Computed values

GeMn2Te4 olivine(1 0 0) surface by r2SCAN+rVV10 -> surface energy 0.32 J/m²